Calculated properties

Formula & Symmetry & System & Functional & Remark & Net spin on the atom (in its Voronoi cell) [electrons] \\
\hline
4H-SiC & P63mc & W on Si's site, 4H polytype, charge 0, spin 1, on the quasi-cubic site of Si, about C3v symmetry, nucleus: Si with 4 C at 1.87 to 1.89 Å, 3.13 Å from the atom with the most spin, mean of 6 alike & PBEsol on HSE06 geometries & - & 0.025 \\
c-Si & - & H–Au complex (H$_\text{i}$–Au$_\text{Si}$), charge -1, spin 1/2, about C1 symmetry, nucleus: Si with 3 Si at 2.31 to 2.36 Å, 1 Au at 2.43 Å and 1 H at 2.55 Å, 3.91 Å from the atom with the most spin & PBEsol on HSE06 geometries & - & 0.124 \\
bixbyite In$_2$O$_3$ & Ia-3 & H–N complex (H$_\text{i}$–N$_\text{O}$), charge +1, spin 1/2, about C1 symmetry, nucleus: In with 5 O at 2.15 to 2.23 Å and 1 N at 2.19 Å, 2.19 Å from the atom with the most spin & r2SCAN on HSE06 geometries & this charge is never the stable one & -0.007 \\
zinc blende Si$_{0.5}$Ge$_{0.5}$ & F-43m & C interstitial (C$_\text{i}$), an ordered alloy, charge -1, spin 1/2, about Cs symmetry, nucleus: Si with 1 C at 1.78 Å and 3 Ge at 2.37 to 2.51 Å, 2.79 Å from the atom with the most spin & r2SCAN on HSE06 geometries & - & 0.013 \\